Ga3Al2N4Sb (space group R3m) was studied in TPSS (remark: doubtful: it includes the strain energy of another functional's geometry), where its enthalpy of formation equals -0.7 eV atom⁻¹.

MgZn3S2Te2 (space group R3m) was studied in r2SCAN meta-GGA, where its enthalpy of formation equals -0.9 eV atom⁻¹.

Within MACE-MPA-0 (machine-learned potential), ordered Ge0.25Sn0.75 (space group I-42d) is found to have an enthalpy of formation of 0.0 eV atom⁻¹.

Sc2PbSnO6 (space group R-3) was studied in r2SCAN meta-GGA, where its enthalpy of formation equals -2.6 eV atom⁻¹.

Al4Pb (space group I4/m) was studied in HSE06 hybrid DFT, where its enthalpy of formation equals 0.2 eV atom⁻¹.

Hg4SnSe5 (space group I4/mmm) was studied in DFT-LDA, where its enthalpy of formation equals -0.2 eV atom⁻¹.

SrZrAu2 (space group P4/mmm) was studied in DFT (PBEsol), where its enthalpy of formation equals -0.6 eV atom⁻¹.

Na2TlPS4 (space group I-42m) was studied in HSE06 hybrid DFT, where its enthalpy of formation equals -0.8 eV atom⁻¹.

Co5Al (space group Cmmm) was studied in DFT-LDA (remark: doubtful: it includes the strain energy of another functional's geometry), where its enthalpy of formation equals -0.1 eV atom⁻¹.

Within PET-MAD-S 1.6 (machine-learned potential), ordered Ge0.5Si2.5C (space group R3m) is found to have an enthalpy of formation of 0.3 eV atom⁻¹.

B3AlAsSb3 (space group P3m1) was studied in DFT (PBEsol), where its enthalpy of formation equals 0.4 eV atom⁻¹.

ScAlO3 (space group P2_1/m) was studied in TPSS (remark: doubtful: it includes the strain energy of another functional's geometry), where its enthalpy of formation equals -3.4 eV atom⁻¹.

Cd3Hg2S2Te3 (space group Imm2) was studied in PET-MAD-S 1.6+D3(BJ) (machine-learned potential), where its enthalpy of formation equals -0.5 eV atom⁻¹.

BaMg2S3 (space group Immm) was studied in r2SCAN meta-GGA, where its enthalpy of formation equals -1.9 eV atom⁻¹.

Within r2SCAN meta-GGA, CsLiHgSe2 (space group I-4m2) is found to have an enthalpy of formation of -1.1 eV atom⁻¹.

TaNbAs2P2 (space group P-1) was studied in TM, where its enthalpy of formation equals -0.7 eV atom⁻¹.

B2NP (space group Pmc2_1) was studied in r2SCAN meta-GGA, where its enthalpy of formation equals -0.4 eV atom⁻¹.

RbCdIrI4Cl2 (space group C2) was studied in PET-MAD-S 1.6 (machine-learned potential), where its enthalpy of formation equals -1.0 eV atom⁻¹.

KHf2N3 (space group P-3m1) was studied in DFT (PBEsol), where its enthalpy of formation equals -1.6 eV atom⁻¹.

Within r2SCAN meta-GGA, Hf2TiN2 (space group R-3m) is found to have an enthalpy of formation of -1.6 eV atom⁻¹.

BAl3P2Sb2 (space group Cm) was studied in DFT (PBEsol), where its enthalpy of formation equals 0.0 eV atom⁻¹.

HfZrGeP (space group R3m) was studied in DFT (PBEsol), where its enthalpy of formation equals -1.0 eV atom⁻¹.

GaAlSeS (space group P3m1) was studied in r2SCAN+D3(BJ), where its enthalpy of formation equals -0.9 eV atom⁻¹.

Within SCAN, BaSrCu4O6 (space group C2/m) (remark: doubtful: it includes the strain energy of another functional's geometry) is found to have an enthalpy of formation of -1.5 eV atom⁻¹.